Q: What does ωB97X-D3(BJ) give for the WO2Cl2 + In(CH3)3 → WO2(CH3)Cl + In(CH3)2Cl ligand-exchange transition state in the gas phase (singlet path)?
A: The length of the developing indium–chlorine bond is 3.92 angstrom and the Mayer bond order between the bond-forming In and Cl atoms is 0.00.

Q: What does ωB97X-D3(BJ) give for the gas-phase ligand exchange InCl3 + Si(CH3)3(N(CH3)2) → In(N(CH3)2)Cl2 + SiCl(CH3)3?
A: The bond length r(In–Cl) (reactant 1, reacting bond) is 2.28 angstrom, the Mayer's bond order for the reacting indium-chlorine bond in the first-listed reactant is 1.06, the In Hirshfeld charge (first reactant) is 0.67 e, the second reactant's reacting Si–N bond length is 1.74 angstrom, the MBO(Si–N) for the reacting bond in the second reactant is 1.07 and the net atomic charge of Si in the second reactant from Hirshfeld analysis is 0.41 e.